First-principles data

A neutral vacancy on the oxygen sublattice (site 1 of 2) in Ge$_{2}$NbO$_{8}$Sc (space group I$\bar{4}$, tetragonal) (24-atom supercell, referenced to the pure elements) was studied in MACE-MPA-0+D3(BJ) (machine-learned potential), where its ΔE$_{f}$ equals 3.91 eV.
Within DFT (LDA), a neutral mercury-on-cadmium antisite defect in ordered Cd$_{0.5}$Hg$_{0.5}$I$_{2}$ (space group P$\bar{4}$m2, tetragonal) (24-atom supercell, referenced to the pure elements) (remark: doubtful: it includes the strain energy of another functional's geometry) is found to have a ΔE$_{f}$ of 0.77 eV.
Within DFT (PBE), a neutral vacancy on the nitrogen sublattice (next to 6 In) in Al$_{2}$In$_{2}$N$_{5}$Y (space group R3m, rhombohedral) (40-atom supercell, referenced to the pure elements) (remark: doubtful: it includes the strain energy of another functional's geometry) is found to have a ΔE$_{f}$ of 1.56 eV.
A neutral vacancy on the rubidium sublattice in MnRb$_{2}$Te$_{2}$ (space group C2/c, monoclinic) (30-atom supercell, referenced to the pure elements) was studied in DFT (PBEsol), where its ΔE$_{f}$ equals 2.17 eV.
Within DFT (PBE), a neutral Li-on-Al antisite in Li3GaAl2O6 (space group C2/m) (36-atom cell, from the pure elements) (remark: doubtful: it includes the strain energy of another functional's geometry) is found to have a ΔE$_{f}$ of 6.69 eV.
Within revPBE, a neutral vacancy on the silver sublattice in AgKTe (space group P4/nmm, tetragonal) (24-atom supercell, referenced to the pure elements) (remark: doubtful: it includes the strain energy of another functional's geometry) is found to have a ΔE$_{f}$ of 0.35 eV.
Neutral boron in an interstitial position in ordered Zr$_{0.25}$Ti$_{0.75}$N (space group Cmmm, orthorhombic) (32-atom supercell, referenced to the pure elements) was studied in vdW-DF-cx (remark: doubtful: it includes the strain energy of another functional's geometry), where its ΔE$_{f}$ equals 4.05 eV.
A neutral native aluminum interstitial in Al$_{5}$BiSb$_{4}$ (space group I$\bar{4}$m2, tetragonal) (50-atom supercell, referenced to the pure elements) was studied in PET-OMat-S (machine-learned potential), where its ΔE$_{f}$ equals 1.64 eV.
A neutral vacancy on the niobium sublattice in CHf$_{3}$N$_{4}$Nb$_{2}$ (space group R$\bar{3}$m, rhombohedral) (40-atom supercell, referenced to the pure elements) was studied in DFT (r2SCAN) (remark: doubtful: it includes the strain energy of another functional's geometry), where its ΔE$_{f}$ equals 1.74 eV.
Within optB88-vdW, a neutral vacancy on the niobium sublattice in MoNb$_{2}$Si$_{6}$ (space group C222, orthorhombic) (36-atom supercell, referenced to the pure elements) (remark: doubtful: it includes the strain energy of another functional's geometry) is found to have a ΔE$_{f}$ of 3.03 eV.
Within DFT (r2SCAN), a neutral antimony-on-tin antisite defect (site 3 of 3) in Ag$_{10}$Cu$_{2}$SbSn$_{3}$ (space group Pm, monoclinic) (32-atom supercell, referenced to the pure elements) is found to have a ΔE$_{f}$ of 0.08 eV.
A neutral arsenic-on-aluminum antisite defect (next to 4 P) in Al$_{2}$AsIn$_{2}$P$_{3}$ (space group Amm2, orthorhombic) (32-atom supercell, referenced to the pure elements) was studied in MACE-MPA-0 (machine-learned potential), where its ΔE$_{f}$ equals 2.16 eV.
A neutral C interstitial in Ru2CoNi3Al6 (space group Cmmm) (36-atom cell, from the pure elements) was studied in DFT (r2SCAN), where its ΔE$_{f}$ equals 2.71 eV.
A neutral Ti vacancy in ZrTiSi4 (space group Amm2) (30-atom cell, from the pure elements) was studied in DFT (PBEsol), where its ΔE$_{f}$ equals 2.98 eV.
A neutral vacancy on the silicon sublattice (site 1 of 2) in ordered Sr$_{0.75}$Ca$_{0.25}$Si$_{2}$ (space group R32, rhombohedral) (24-atom supercell, referenced to the pure elements) was studied in PET-OMat-S (machine-learned potential), where its ΔE$_{f}$ equals 0.83 eV.
A neutral In vacancy (next to 4 P) in In3Ga2P3As2 (space group Cm) (30-atom cell, from the pure elements) was studied in LAK (remark: doubtful: it includes the strain energy of another functional's geometry), where its ΔE$_{f}$ equals 4.80 eV.
Within vdW-DF-C09, a neutral vacancy on the nitrogen sublattice (next to 3 Nb and 3 V) in N$_{3}$Nb$_{2}$V (space group P$\bar{6}$m2, hexagonal) (24-atom supercell, referenced to the pure elements) (remark: doubtful: it includes the strain energy of another functional's geometry) is found to have a ΔE$_{f}$ of 5.14 eV.
Within PW91, a neutral O vacancy (next to 1 Ti) in Pb2HfTiO6 (space group P4mm) (40-atom cell, from the pure elements) (remark: doubtful: it includes the strain energy of another functional's geometry) is found to have a ΔE$_{f}$ of 5.05 eV.
A neutral native arsenic interstitial in As$_{2}$CuY (space group P4/nmm, tetragonal) (32-atom supercell, referenced to the pure elements) was studied in MACE-MPA-0 (machine-learned potential), where its ΔE$_{f}$ equals 2.59 eV.
A neutral vacancy on the oxygen sublattice (next to 2 Hf and 1 Ti) in ordered Hf$_{0.5}$Ti$_{0.5}$O$_{2}$ (space group P2$_{1}$/m, monoclinic) (24-atom supercell, referenced to the pure elements) was studied in PBE+rVV10L (remark: doubtful: it includes the strain energy of another functional's geometry), where its ΔE$_{f}$ equals 5.63 eV.
A neutral lanthanum-on-niobium antisite defect (site 2 of 2) in LaNb$_{2}$O$_{8}$Y (space group C2, monoclinic) (24-atom supercell, referenced to the pure elements) was studied in revPBE (remark: doubtful: it includes the strain energy of another functional's geometry), where its ΔE$_{f}$ equals 3.89 eV.
A neutral nitrogen-on-phosphorus antisite defect in Al$_{2}$NP (space group P3m1, trigonal) (36-atom supercell, referenced to the pure elements) was studied in MACE-MPA-0 (machine-learned potential), where its ΔE$_{f}$ equals -1.59 eV.
A neutral vacancy on the silicon sublattice (site 2 of 9) in CSi$_{3}$ (space group Pm, monoclinic) (in the carbon-rich limit, using a cell of 24 atoms) was studied in RPBE (remark: doubtful: it includes the strain energy of another functional's geometry), where its ΔE$_{f}$ equals 0.04 eV.
Within SevenNet-l3i5 (machine-learned potential), a neutral Cd vacancy in MgCd2O3 (space group P-3m1) (24-atom cell, from the pure elements) is found to have a ΔE$_{f}$ of 3.43 eV.
A neutral aluminum-on-indium antisite defect in AlInO$_{3}$ (space group R3c, rhombohedral) (40-atom supercell, referenced to the pure elements) was studied in DFT (PBEsol), where its ΔE$_{f}$ equals -3.13 eV.
Neutral hydrogen in an interstitial position in HfS$_{2}$Te$_{2}$Zr (space group Pm, monoclinic) (24-atom supercell, referenced to the pure elements) was studied in rev-vdW-DF2, where its ΔE$_{f}$ equals 0.86 eV.
Neutral lithium in an interstitial position in NbS$_{4}$W (space group P$\bar{6}$m2, hexagonal) (24-atom supercell, referenced to the pure elements) was studied in vdW-DF-C09 (remark: doubtful: it includes the strain energy of another functional's geometry), where its ΔE$_{f}$ equals -1.89 eV.
A neutral vacancy on the palladium sublattice in PdTe$_{2}$ (space group P$\bar{3}$m1, trigonal) (in the tellurium-rich limit, using a cell of 27 atoms) was studied in DFT (PBEsol), where its ΔE$_{f}$ equals 0.60 eV.
A neutral Si vacancy (site 3 of 8) in HfTi7Si8 (space group Pm) (32-atom cell, from the pure elements) was studied in DFT (PBE), where its ΔE$_{f}$ equals 2.49 eV.
A neutral Al interstitial in Al3BN4 (space group P-42m) (under +2.4% of biaxial strain in the (001) plane, 32-atom cell, from the pure elements) was studied in DFT (PBEsol), where its ΔE$_{f}$ equals 4.23 eV.
A neutral tin-on-germanium antisite defect (next to 2 Ge and 2 Sn) in ordered Sn$_{0.25}$Ge$_{0.75}$ (space group Fmm2, orthorhombic) (in the tin-rich limit, using a cell of 32 atoms) was studied in DFT (PBE) (remark: doubtful: it includes the strain energy of another functional's geometry), where its ΔE$_{f}$ equals 0.59 eV.
A neutral Ge vacancy (site 2 of 2) in ScGe2SbTe5 (space group P3m1) (36-atom cell, from the pure elements) was studied in PET-OMAD-S (machine-learned potential) (remark: doubtful: it includes the strain energy of another functional's geometry), where its ΔE$_{f}$ equals 0.46 eV.